Si$_{0.76}$Sr$_{0.24}$O$_{1.76}$ glass / r2SCAN+rVV10 (remark: a learned potential made the glass) / electronic dielectric constant 2.40 / static dielectric constant (electronic + ionic) 6.46
Zr$_{0.63}$Zn$_{0.37}$O$_{1.63}$ glass / r2SCAN+rVV10 (remark: a learned potential made the glass) / average BEC of O -2.48 e / average BEC of Zn 2.23 e / average BEC of Zr 5.11 e
amorphous Si80Mg20 oxynitride with 39% N / a learned potential / volumetric mass density 2.692 g cm⁻³ / number density of atoms 80.843 atoms/nm³ / coordination number averaged over all cations 4.143
amorphous Si76Al8B8Mg8 oxide / r2SCAN with HSE06's shift (remark: a learned potential made the glass) / calculated Tauc gap 7.099 eV / refractive index at a wavelength of 633 nm 1.476
Hf$_{0.8}$Lu$_{0.12}$Ti$_{0.08}$O$_{1.94}$ glass / r2SCAN+rVV10 (remark: a learned potential made the glass) / electronic dielectric constant 4.54 / static dielectric constant (electronic + ionic) 21.9
Se$_{0.6}$As$_{0.28}$In$_{0.12}$ glass / r2SCAN+rVV10 (remark: a learned potential made the glass) / density d 4.80 g cm⁻³
Si$_{0.52}$B$_{0.36}$P$_{0.12}$O$_{1.88}$ glass / r2SCAN with HSE06's shift (remark: a learned potential made the glass) / calculated Tauc gap 7.871 eV / refractive index at a wavelength of 633 nm 1.481
Ta$_{0.39}$Zr$_{0.33}$Hf$_{0.28}$O$_{2.2}$ glass / r2SCAN+rVV10 (remark: a learned potential made the glass) / volumetric mass density 7.629 g cm⁻³ / modulus of elasticity 126.487 GPa / average number of nearest neighbors per cation 6.297 / bond length (mean) 2.074 Å / energy of formation ΔE$_f$ -3.416 eV per atom